DFT results

adsorbate-free Ir(111), C atom (in C8H13Pt; bonded to H, 2 C and Pt; one of 2 alike) of the adsorbed product of the step Pt(MeCp)Me3 → Pt(MeCp)Me2* + Me*, adsorbate coverage of 0.98 per nm² / PBEsol ΔSCF on r2SCAN+rVV10 geometries (remark: its lab check passed, but had no case like this; the product may have lower forms) / core-level C 1s binding energy (from the Fermi level, calibrated to one measured line): 284.16 eV
gas-phase reaction AlCl2(OtBu) → AlCl(OtBu) + Cl / PBE0-D3(BJ) (remark: not checked against measurements) / bond dissociation enthalpy at 298 K: 476.2 kJ/mol / reaction entropy at 298 K and 1 bar: 138 J/(mol K)
star-C4 adsorbed on Ni-terminated δ-Ni2Si(100) (axes b < a < c), star-C4: three bare carbon atoms around a fourth / RPBE//rev-vdW-DF2 (remark: the same calculation in rev-vdW-DF2 missed its lab check; the surface itself rearranges) / formation energy (against CH4(g) and H2(g)): 10.19 eV
gas-phase abstraction Rh(C2H4)2(acac) + CH3 → Rh(CH3C(O)CHC(CH2)O)(C2H4)2 + CH4, acac: acetylacetonate / ωB97X-D3(BJ) / C-H distance (reacting bond in the first reactant): 1.10 Å / C-H Mayer bond order (reacting bond in the first reactant): 0.96 / Hirshfeld charge on the Rh in the first reactant: 0.36 e / Hirshfeld charge on the C at the reaction site in the first reactant: -0.12 e
gas-phase dissociative electron attachment e⁻ + Zr(MeCp)2(OMe) → Zr(MeCp)(OMe) + MeCp⁻ / PBE0-D3(BJ)//ωB97X-D3(BJ) (remark: not checked against measurements) / thermochemical threshold energy at 0 K: 2.75 eV
clean ruthenium (0001) surface, reaction [C5H6O2]H* + Hf(NMe2)4 → [C5H6O2]Hf(NMe2)3* + HNMe2 (Hf(NMe2)4 = tetrakis(dimethylamido)hafnium) at a full inhibitor layer of acetylacetone (enol) (bound by Hacac → C5H7O2* + ½ H2; 2.5 per nm²), less one molecule per cell,, cell footprint 1.57 nm² / optB88-vdW//r2SCAN+rVV10 (remark: not checked against measurements; the separated products may be too high) / reaction energy (from the separated reactants to the separated products): -1.58 eV
Al(CH₃CH(CH₂)CH₃)3* + NiCl₂* → Al(CH₃CH(CH₂)CH₃)3Cl* + NiCl* on the Al/Ni-terminated NiAl(110) surface / harmonic transition-state theory on r2SCAN+rVV10//rev-vdW-DF2 (remark: the same calculation in rev-vdW-DF2 missed its lab check on barriers; DFT didn't follow the whole path) / log10 of the forward rate constant in s⁻¹ (200 °C, per site at unit coverages): 4.8 / log10 of the forward rate constant in s⁻¹ (300 °C, per site at unit coverages): 6.2 / log10 of the forward rate constant in s⁻¹ (400 °C, per site at unit coverages): 7.2 / log10 of the backward rate constant in s⁻¹ (300 °C, per site at unit coverages): 9.7
4H-SiC(0001̄) covered with H, reaction AlCH3(g) + H* → AlH(CH3)* (insertion in a surface bond) at a surface C atom, cell cross-section 0.98 nm² parallel to the surface / r2SCAN+rVV10 / Bader charge of the reacting C atom at the transition state: -2.56 e / Bader charge of the reacting H atom at the transition state: -0.40 e / Bader charge of the reacting Al atom at the transition state: 1.54 e
α-cristobalite SiO₂ cut along the (101) plane and hydroxylated to 4.9 Q³ Si–OH groups per nm², etch step (*O)3Si(CH3) + H2O(g) → (*O)2Si(CH3)(OH) + *OH (H2O breaking the Si-O back bond), computational cell spanning 1.63 nm² in the surface plane / transition-state theory on RPBE//r2SCAN+rVV10 (remark: r2SCAN+rVV10 missed its lab check on barriers) / log10 of the rate of crossing the barrier in s⁻¹ (from the gas at 1 Torr, per free site, 25 °C): -29.5 / log10 of the rate of crossing the barrier in s⁻¹ (from the gas at 1 Torr, per free site, 250 °C): -16.0 / log10 of the rate of crossing the barrier in s⁻¹ (from the gas at 1 Torr, per free site, 600 °C): -8.7 / log10 of the rate constant of crossing the barrier in s⁻¹ (from the adsorbed state, 25 °C): -23.0 / log10 of the rate constant of crossing the barrier in s⁻¹ (from the adsorbed state, 250 °C): -8.2
pair of neutral Mg and Os atoms in vacuum, pair energy minus the sum of the isolated-atom energies, lowest state found / scalar-relativistic LDA (remark: not checked against measurements; lacks spin-orbit coupling, which matters here) / interaction energy (1.5 Å apart): 11.29 eV / interaction energy (1.6 Å apart): 7.075 eV / interaction energy (1.8 Å apart): 1.955 eV / interaction energy (2 Å apart): 0.075 eV / interaction energy (2.2 Å apart): -1.082 eV / interaction energy (2.4 Å apart): -1.450 eV
substitutional H on an O site in amorphous gallium zinc oxide (Ga/Zn = 1/1) / DFT-r2SCAN (remark: a learned potential made the glass; not checked against measurements) / standard deviation over sites of the reaction energy per H of filling the vacancy from H2 gas (charge 0 when empty and +1 when filled, Fermi level at the conduction band minimum): 0.27 eV / standard deviation over sites of the reaction energy per H of filling the vacancy from H2 gas (charge +2 when empty and +1 when filled, Fermi level at the conduction band minimum): 0.53 eV
reaction SnCl₂(g) + e⁻ → SnCl⁺(g) + Cl⁻(g) + e⁻ / ωB97M-V//ωB97X-D3(BJ) (remark: not checked against measurements) / thermochemical threshold energy at 0 K: 7.48 eV